First-principles data

Within r²SCAN, boundary diffusion of Ta in hcp Ru along the (10-12)[1-210] symmetric tilt boundary (remark: this method missed its lab check) is found to have a vacancy-mediated migration barrier of substitutional Ta on Ru sites along [1-210], as an Ta–vacancy pair of 2.48 eV and a vacancy-mediated migration barrier of substitutional Ta on Ru sites along [10-1-1], as an Ta–vacancy pair of 3.02 eV.